Calculated properties

## CuFeGe2Lu [I-4m2]
DFT (PBEsol) results
net magnetic moment μ: 0.00 μB per atom